Calculated properties

## SrPdTe (P-6m2), neutral tellurium vacancy defect (VTe) (site 2 of 2), 36-atom cell, μ_i = μ_i(pure element)
r2SCAN results
formation energy: 3.4 eV

## InTaO3 (C2/m)
r2SCAN results
bulk modulus: 37 GPa

## niobium disulfide (R3m), 2D form, 1-layer-thick film
TM results
work function: 5.3 eV

## Cs2PdS2 (Cmc21)
r2SCAN+D3(BJ) results
hole mass (harmonic mean over directions): 1.381 m_e

## rock-salt scandium monoselenide (Fm-3m), cobalt incorporated on the scandium sublattice (CoSc), substitution level 1/16
r2SCAN results
remark: doubtful
substitution energy: 1.7 eV

## PdNiF2 (R-3m), (11-20) surface, 8.6 Å film
r2SCAN results
theoretical band gap: 0.0 eV

## AlOCl (Pca21), sheet, 1 layer
HSE06+D3 results
cleavage energy: 0.1 J/m2

## MgYPt2, slab cut parallel to the (110) plane, thickness of about 7 Å, with substitution of the outermost Mg by In
BEEF-vdW results
work function: 4.1 eV

## Mg6S5Se (C2/m), tellurium incorporated on the selenium sublattice (TeSe), substitution level 1/6
PBEsol results
substitution energy: 1.4 eV

## ditungsten boride (I4/mcm), selenium incorporated on the boron sublattice (SeB), substitution level 1/8
HSE06 results
remark: doubtful: it includes the strain energy of another functional's geometry
substitution energy: 4.3 eV

## Sc3CoIn (P63/mmc), iron incorporated on the cobalt sublattice (FeCo), substitution level 1/6
SCAN+rVV10 results
remark: doubtful: it includes the strain energy of another functional's geometry
substitution energy: 0.8 eV

## Nb2CSi (P63/mmc)
PBEsol results
elastic constant C33: 334.4 GPa
elastic constant C44: 198.6 GPa
Poisson's ratio (Hill average): 0.274
longitudinal speed of sound in a polycrystal: 7.423 km/s
transverse speed of sound in a polycrystal: 4.143 km/s
elastic Debye temperature: 574.8 K

## Cu2GeSe3 (P31m), Al substituting for Ge, 1 in 6
PBEsol results
substitution energy: -1.8 eV

## La3Pt4Cd4 (Immm)
PET-OMAD-S (machine-learned potential) results
elastic Debye temperature: 139.6 K

## KZrTe2 (R3m), (11-20) face, slab thickness = 4.1 Å
HSE06 results
remark: doubtful: it includes the strain energy of another functional's geometry
surface energy: 0.3 J/m2

## Sc3InC (R-3m), boron incorporated on the carbon sublattice (BC), substitution level 1/7
OFR2 results
remark: doubtful: it includes the strain energy of another functional's geometry
substitution energy: 1.8 eV

## La4CuZn (P4/mmm), (1 1 0) face, slab thickness = 5.2 Å
PBEsol results
density of states within about 0.2 eV of the Fermi level: 1.444 states/eV per atom

## In7Al (Fm-3m), neutral indium vacancy defect (VIn) (next to 2 Al and 10 In), supercell of 32 atoms
MS1 results
remark: doubtful
density of states within about 0.4 eV of the Fermi level: 0.535 states/eV per atom

## Al2PAs, (110) film, about 8 Å thick
WC results
ionization potential: 5.6 eV

## YSc3Ge8 (C222)
HSE06 results
theoretical band gap: 0.0 eV

## SrGaSi (P-6m2), zinc incorporated on the gallium sublattice (ZnGa), substitution level 1/8
TASK results
density of states within about 0.4 eV of the Fermi level: 0.269 states/eV per atom

## Na3PuO4 (Fmmm), neutral Na vacancy (site 3 of 3), 32-atom cell
PBEsol results
net spin moment of the cell: 11 μB
largest spin moment on one atom: 2.410 μB

## Sc6AlN7 (R-3m)
PET-OMat-S (machine-learned potential) results
formation energy: -1.8 eV/atom

## Zr6Ru2LiZn3 (I4mm)
PET-OMAD-S (machine-learned potential) results
transverse speed of sound in a polycrystal: 2.358 km/s
elastic Debye temperature: 303.4 K

## magnesium pyrovanadate (C2/c), neutral oxygen vacancy defect (Va_O) (site 1 of 4), 44-atom cell, μ_i = μ_i(pure element)
r2SCAN results
formation energy: 5.2 eV

## Al3PAs2 (P63mc), silicon incorporated on the arsenic sublattice (SiAs) (site 1 of 2), substitution level 1/16
PET-OMat-S (machine-learned potential) results
substitution energy: 1.8 eV

## YGa3Al2 (P-3m1), (10-10) surface, 3.9 Å film
HSE06 results
theoretical band gap: 0.0 eV

## chalcopyrite zinc silicon phosphide (I-42d), bismuth incorporated on the silicon sublattice (BiSi), substitution level 1/8
TM results
theoretical widest gap near the Fermi level: 0.521 eV
theoretical gap between filled and empty levels: 0.000 eV
measured: undoped ZnSiP2 (chalcopyrite, I-42d): band gap 2.1 eV

## Zr2S3 (R-3)
r2SCAN results
lattice constant a: 6.270 Å
lattice constant c: 18.59 Å
density: 4.386 g/cm³
mean distance to the nearest neighbour: 2.594 Å
shortest distance between two atoms: 2.591 Å
measured: Zr2S3 (cubic): density 4.29 g/cm³ (theoretical density)

## MnFeAu8Zn6 (I4/mmm)
WC results
density of states within about 0.4 eV of the Fermi level: 0.412 states/eV per atom
spin polarisation near the Fermi level: -35.25 %
largest spin moment on one atom: 3.892 μB

## NiWO4 (P2/c), (010) surface, 5.6 Å film
vdW-DF results
remark: not the ground state; doubtful: it includes the strain energy of another functional's geometry
surface energy: 0.9 J/m2

## LiYF4 (I41/a), (001) surface, 5.3 Å film
HISS results
theoretical smallest direct gap: 9.979 eV
measured: bulk LiYF4 (scheelite, I41/a): band gap 10.3 eV (single crystal)